Simulation summary

Q: What does r2SCAN give for zinc molybdenum nitride (Zn3MoN4) (Pmn21, no. 31)?
A: The lowest zone-centre optic mode frequency (negative when imaginary) is 108.4 cm-1, the mean high-frequency relative permittivity is 7.042 and the zero-frequency electronic refractive index (directional average) is 2.654.

Task: estimate the r2SCAN result for PdNiGeSi (Pmn21) (remark: doubtful).
Answer: near-Fermi-level density of states (DOS, window half-width ≈ 0.2 eV) 0.251 states/eV per atom